We ran r2SCAN meta-GGA on a near-interface Ga vacancy in an a-SiO₂/a-InGaZnO₄ stack (2.6 Å into the amorphous InGaZnO4 from interface 1) (remark: one site in one model; a metastable level in HSE06; the glass itself may hold the carrier; includes a wider rearrangement of the stack; the same calculation in HSE06 missed its lab check) and found that its Et − Ev (+1/0), a-InGaZnO₄ is 0.38 eV, its Et − Ev (0/-1), a-InGaZnO₄ is 0.14 eV, its Et − Ev (-1/-2), a-InGaZnO₄ is 0.76 eV and its Et − Ev (-2/-3), a-InGaZnO₄ is 0.67 eV.